Simulation summary

Q: What does r²SCAN give for an O atom (bonded to 3 In and 1 Zn; 3.41 Å from the defect) at an O vacancy (charge 0; the missing O was bonded to 4 In; nearest metals In at 1.7 Å, In at 1.9 Å, In at 2.1 Å, In at 2.6 Å and Zn at 3.2 Å) in amorphous In-Ga-Zn oxide (In:Ga:Zn = 5:1:3) (remark: such values missed their lab check; a learned potential made the glass; it may ionize in a larger cell)?
A: The ¹⁷O quadrupolar coupling constant C_Q is -2.11 MHz and the EFG asymmetry parameter η is 0.84.

Task: estimate the HSE06 result for Ga_Mo point defect in suspended monolayer 2H-MoS2 (remark: such sites, shapes and spins missed their lab check).
Answer: nearest-neighbor distance of the Ga atom (to S) in the +1 charge state 2.25 Å, Bader charge of Ga for the defect in charge state +1 1.32 e, nearest-neighbor distance of the Ga atom (to S) in the 0 charge state 2.44 Å, Bader charge of Ga for the defect in charge state 0 1.36 e, nearest-neighbor distance of the Ga atom (to S) in the -1 charge state 2.41 Å and Bader charge of Ga for the defect in charge state -1 1.38 e

Task: estimate the optB88-vdW//rev-vdW-DF2 result for the reaction Pt(CH3)3Cp(g) + 2 SiH3Cl(g) → PtSi(s) + CpH(g) + SiCl2(g) + 3/2 C2H4(g) + 4 H2(g) (remark: this method missed its lab check, putting depositions too far uphill).
Answer: ΔE_elec of reaction 0.11 eV, reaction Gibbs energy at 200 °C with all gaseous species at partial pressures of 1 bar -2.92 eV, reaction Gibbs energy at 300 °C with all gaseous species at partial pressures of 1 bar -3.46 eV and reaction Gibbs energy at 400 °C with all gaseous species at partial pressures of 1 bar -4.00 eV

Q: What does r²SCAN-D4//ωB97X-D3(BJ) give for gaseous TaCl(NH2)⁻ (triplet, anion of: amidochlorotantalum) (remark: the singlet is spin-contaminated, so the true gap is probably about twice this; a ground state's spin is unsure)?
A: The singlet–triplet electronic energy gap (ES − ET) is -0.06 eV.

Task: estimate the r²SCAN result for Nd-substituted wurtzite AlN (8.33% cation-site substitution) (σ = 0, single SQS configuration, Al44Nd4N48) (remark: the same calculation in r2SCAN+rVV10 missed its lab check).
Answer: basal-plane high-frequency permittivity ε∞,11, 3 ∥ c 4.60 and high-frequency dielectric constant parallel to the c axis 4.74

Q: What does r²SCAN+rVV10 give for O-deficient, La-doped monoclinic Hf0.5Zr0.5O2 (P21/c), 12.5% of cation sites holding La and 3.12% of O sites empty for charge neutrality (Hf14Zr14La4O62 SQS supercell, one configuration, matched to the polar phase's (001) plane at 0% biaxial strain, own lowest-energy orientation)?
A: The theoretical density is 7.727 g/cm³ and the effective polar phonon frequency ω_eff is 323 1/cm.

Task: estimate the transition-state theory on rev-vdW-DF2//r²SCAN+rVV10 result for the reaction Ru(tmm)(CO)3 → Ru(tmm)(CO)2* + CO (Ru(tmm)(CO)3 = tricarbonyl(trimethylenemethane)ruthenium) at a full inhibitor layer of butylphosphonic acid (bound by BuPO3H2 + OH* → PC4H10O3* + H2O; 5.4 per nm²), less one molecule per cell, on amorphous Al2O3 with 7.2 OH/nm² (supercell area 1.11 nm², p_gas = 10 Pa) (remark: not checked against measurements; a structure isn't fully relaxed; from a constrained structure, not a true saddle; one patch of a glass that a learned potential made; other bonds change too; the final products' energy is unknown; the reference layer relaxed to a lower form; the slab has a lower form; with estimated vibrations).
Answer: common logarithm of the net per-site reaction rate in s⁻¹ at 150 °C, competition from other reactions ignored -72.4, common logarithm of the net per-site reaction rate in s⁻¹ at 250 °C, competition from other reactions ignored -58.6 and common logarithm of the net per-site reaction rate in s⁻¹ at 350 °C, competition from other reactions ignored -49.2

Task: estimate the harmonic transition-state theory on rev-vdW-DF2 result for dissociation of adsorbed SiCH3 into adsorbed CH3 and an adsorbed Si atom on Ni-terminated δ-Ni2Si(100) (axes b < a < c) (remark: this method missed its lab check on barriers; the surface itself rearranges).
Answer: log10 k_fwd (s⁻¹) at 200 °C 3.4, log10 k_fwd (s⁻¹) at 300 °C 5.0, log10 k_fwd (s⁻¹) at 400 °C 6.2 and log10 of the reverse rate constant in s⁻¹ at 300 °C, per site at unit coverages 8.8

Task: estimate the r²SCAN result for Pd at an interstitial site in wurtzite AlN (minimum-energy geometry along the jump path) (remark: not checked against measurements).
Answer: V_rel (q = 0) 17.3 Å3

Q: What does r²SCAN-D4//ωB97X-D3(BJ) give for the gas-phase dissociative electron attachment e⁻ + SnMe(NH2) → SnMe⁻ + NH2 (remark: not checked against measurements)?
A: The 0 K thermochemical threshold energy is 2.08 eV.

Task: estimate the PBE0-D3(BJ)//ωB97X-D3(BJ) result for the gas-phase dissociative ionization e⁻ + GeCl4(py) → GeCl3(py) + Cl⁺ + 2 e⁻ (py: pyridine) (remark: not checked against measurements).
Answer: 0 K thermochemical threshold energy 16.21 eV

Q: What does rev-vdW-DF2 give for the band of the Si-O stretch of OH bonded to Si (mixed with the motion of the slab's own bonds; the higher in wavenumber of 2 such; one mode per cell) at the reacting site after the step O-H* + SiMe2(NMe2)2 → O-SiMe2(NMe2)* + HNMe2 on α-cristobalite SiO2(101) with 4.9 single silanols per nm² (1.6 nm² cell) (remark: such values missed their lab check in r2SCAN+rVV10; the product may have lower forms)?
A: The harmonic vibrational frequency is 935 1/cm.